DFT results

| Formula | Space group | Theory | Mass density [g/cc] | Energy relative to competing phases [meV atom⁻¹] | E_coh [eV atom⁻¹] |
|---|---|---|---|---|---|
| orthorhombic CsKHfO3 | #63 | r²SCAN | 5.53 | -15 | 5.46 |